First-principles data

r²SCAN+rVV10 run on BiIn2Se4I [Pnma], (001) surface finished: ionization potential = 5.73 eV
DFT-HSE06 run on NaLaP2S6 [P-31c] finished: theoretical Eg = 3.53 eV